First-principles data

Task: estimate the DFT-LDA result for Sr2TiSnO6 (I4/m) (+1.5% uniaxial strain along [001]).
Answer: electron effective mass 0.57 m_e

Task: estimate the AM05 result for rhombohedral PbS2Zn (R-3m) ((0001)-plane biaxial strain: -1.5%).
Answer: electron effective mass 0.28 m_e

Task: estimate the PBE+D3(BJ) result for monoclinic Hf2S6Zr (C2/m) ((001)-plane biaxial strain: -1.5%) (remark: doubtful).
Answer: electron effective mass 0.49 m_e

Q: What does GGA-PBEsol give for CdHgZnS3 (Imm2)?
A: The electron effective mass is 0.08 m_e.

Task: estimate the AM05 result for tetragonal ordered Ga0.2Al0.8Sb (I-4).
Answer: electron effective mass 0.07 m_e

Q: What does SCAN give for orthorhombic BiHf2KO6 (Pmm2) (ε_[010] = +3%, uniaxial)?
A: The electron effective mass is 1.20 m_e.

Q: What does GGA-PBE give for rhombohedral ordered Sc0.5In0.5N (R3m)?
A: The electron effective mass is 0.20 m_e.

Q: What does GGA-PBE give for rhombohedral Cd3Mg4S4Se3 (R3m)?
A: The electron effective mass is 0.17 m_e.

Task: estimate the GGA-PBE result for monoclinic Al2BaO6Zr (P2_1/m).
Answer: electron effective mass 0.65 m_e

Q: What does DFT-LDA give for hexagonal Br2ClCs3 (P-6m2)?
A: The electron effective mass is 0.36 m_e.

Q: What does PBE+D3(BJ) give for rhombohedral ordered In0.5Ga0.5AlO3 (R3)?
A: The electron effective mass is 0.30 m_e.

Q: What does SCAN give for Zr3SiO8 (Immm) (on the lattice of Sn3SiO8)?
A: The electron effective mass is 1.40 m_e.

Task: estimate the DFT-LDA result for berlinite (AlO4P) (P3_121).
Answer: electron effective mass 0.51 m_e

Q: What does rev-vdW-DF2 give for monoclinic ordered W0.75Mo0.25SeTe (Pm) (remark: doubtful)?
A: The electron effective mass is 0.48 m_e.

Q: What does GGA-PBE give for trigonal Cs2I6MnNi (P-3m1) (uniaxial ε_[1-100] = -3.6%, ε⊥ = 0) (remark: doubtful)?
A: The electron effective mass is 1.45 m_e.

Task: estimate the GGA-PBEsol result for monoclinic ordered AlAs0.75Sb0.25 (Cm).
Answer: electron effective mass 0.11 m_e